{"compound": "β-Si3N4(0001) with 6.0 NH2 and 6.0 NH per nm²", "system": "band of the rock of CH3 bonded to C (mixed with the rock of CH2 bonded to C and N; the 3rd highest in wavenumber of 3 such; 2 modes per cell) at the reacting site after the step N-H* + Hf(NEtMe)4 → N-Hf(NEtMe)3* + HNEtMe, 1.5 nm² cell", "method": "r²SCAN+rVV10", "remark": "such values missed their lab check in r2SCAN+rVV10; the product may have lower forms", "intensity-weighted ⟨ν̃_harm⟩ [cm⁻¹]": 794, "harmonic frequency with H replaced by D [cm⁻¹]": 595}
{"compound": "bare Si(001) slab with the (2×1) reconstruction", "system": "band of the symmetric Si-H stretch of SiH2 bonded to Ge and Si (mixed with the Si-H stretch of SiH3 bonded to Si; one mode per cell) at the reacting site after the step Si2H6(g) → Si2H5* + H* (at neighbouring atoms of two dimers in one row (bare Si and bare Ge)), 2.4 nm² cell", "method": "rev-vdW-DF2", "remark": "the product may have lower forms", "wave number (harmonic) [cm⁻¹]": 2119}